Computed values

r2SCAN+SOC gives FePdPt₁₄ (Amm2, orthorhombic) a magnetic anisotropy constant of 1.02 MJ/m³, a magnetic anisotropy energy of 1.5 meV per magnetic atom, a magnetic anisotropy field of 6.8 T, a magnetic hardness parameter of 3.00 and a bound on the energy product of 28 kJ/m³.
r2SCAN with HSE06 band edges gives oxygen-site nitrogen (N_O) in Na₂HfSi₂O₇ (P-1, triclinic) (2i, frac. coords. 0.22 0.61 0.83, growth conditions minimizing the defect's E_form) (remark: further charges may be stable) a formation energy with Fermi level in mid gap of 1.51 eV.
r2SCAN+SOC gives TiV₄Fe (C2/m, monoclinic) an orbital moments (spins along b, Ti) of -0.001 μB, an orbital moments (spins along b, Fe) of 0.035 μB, an orbital moments (spins along [101], Ti) of -0.002 μB and an orbital moments (spins along [101], Fe) of 0.035 μB.
r2SCAN with HSE06 band edges gives Al on Ge's site in PtIn6Ge2O9 (Fm-3m) (in the growth that favours it most) (remark: further charges may be stable) a formation energy with Fermi level in mid gap of 0.35 eV.